Pt6CuGa (Fm-3m, No. 225) / DFT-r2SCAN / G-modulus: 69 GPa / Young modulus: 188 GPa
Ni6GaGe (Fm-3m, No. 225) / DFT-r2SCAN / net spin moment: 0.2 Bohr magnetons per atom
NdBeSiBN4 (P31c, No. 159) / DFT-r2SCAN / calculated density: 4.74 g/cm^3 / energy above the lowest-energy combination of other phases: 50 meV per atom
Mg3Cr2O8 (Cmce, No. 64) / r2SCAN+U / calculated density: 3.58 g/cm^3 / energy above the lowest-energy combination of other phases: 85 meV per atom